Simulation summary

amorphous gallium zinc oxide with an atomic Ga:Zn ratio of 2:1, Zn atom (bonded to 6 O at 1.98 to 2.47 Å), undefected host, quenched structure no. 3
functional: r2SCAN with semicore states
remark: such values missed their lab check; a learned potential made the glass
⁶⁷Zn quadrupole coupling constant (C_Q): 19.6 MHz